{"compound": "tetragonal BaLi2Cl4", "space_group": "I422, no. 97", "method": "PBE0", "energy of formation [eV per atom]": -2.28}
{"compound": "hexagonal Re3WC2", "space_group": "P-6m2, no. 187", "method": "DFT (r2SCAN)", "bulk modulus [GPa]": 409}
{"compound": "Ni2MoO5", "space_group": "I41/amd", "method": "DFT (r2SCAN)", "energy of formation [eV per atom]": -1.55}
{"compound": "LiSr2BrO6", "space_group": "Fm-3m", "method": "DFT (r2SCAN)", "bulk modulus [GPa]": 103}
{"compound": "Au5VO4", "space_group": "P-1", "method": "r2SCAN+U", "volume [Å³ per atom]": 15.9}
{"compound": "monoclinic AlCuYP", "space_group": "P21/m, no. 11", "method": "r2SCAN+rVV10", "net moment [μB per atom]": 0.00}
{"compound": "orthorhombic NbZnF6", "space_group": "Cmmm, no. 65", "method": "DFT (r2SCAN)", "energy of formation [eV per atom]": -2.94}
{"compound": "monoclinic Nb9Se8", "space_group": "P21/m, no. 11", "method": "the learned potential PET-MAD, at its own relaxed structure and not DFT's", "volume in a learned potential, at its own relaxed structure [Å³ per atom]": 19.08, "formation energy in a learned potential, at its own relaxed structures [eV per atom]": -0.711, "energy above rivals in a learned potential, at its own relaxed structures [meV per atom]": 153}